β-Y2Si2O7 (C2/m) by r²SCAN0 => calculated largest energy gap near the Fermi level 7.696 eV, calculated energy of the lowest unoccupied state relative to the highest occupied state 7.696 eV
ZnTa8, (110)-oriented film, about 14 Å thick, with Ti for the outermost Ta by DFT (PBEsol) => workfunction 4.2 eV
Sn4Ir3CoMg4 (I-42m, tetragonal) by DFT-LDA => calculated bandgap energy 0.0 eV
SnNbK2O6 (Fm-3m, cubic) by OFR2 => D(E) averaged from about 0.4 eV below to about 0.4 eV above EF 0.498 states/eV per atom
Ga3InP2As2 (R3m, rhombohedral) by r2SCAN meta-GGA => a-axis lattice constant 4.002 Å, lattice constant c 78.99 Å
Al3Pt2Ba2 (C2/m, monoclinic) by DFT (PBEsol) => average volume per atom 23 Å3/atom
Mo2W6Cr (Immm) by HISS => calculated bandgap energy 0.0 eV
Al2AgV(110) surface (P4/mmm, tetragonal), 5.8 Å film by PET-OMat-S (machine-learned potential) => surface energy σ 1.4 J m⁻²
Al10Cu2Pt3 (C2/m, monoclinic), neutral aluminum interstitial, 45-atom cell, from the pure elements by HSE06 hybrid DFT (remark: doubtful: it includes the strain energy of another functional's geometry) => ΔEf -0.1 eV
AlTi2RhCu2 (I4/mmm, tetragonal) by MACE-MPA-0 (machine-learned potential) => ΔEf -0.4 eV atom⁻¹
P (phosphorus) (Amm2, orthorhombic), neutral single vacancy (site 3 of 4), 24-atom cell, from the pure elements by HSE06+D3(BJ) (remark: doubtful: it includes the strain energy of another functional's geometry) => ΔEf 2.2 eV
MgCs2Cl4(100) surface (I4/mmm, tetragonal), 10.1 Å film by r2SCAN meta-GGA => valence band maximum below the vacuum level 5.9 eV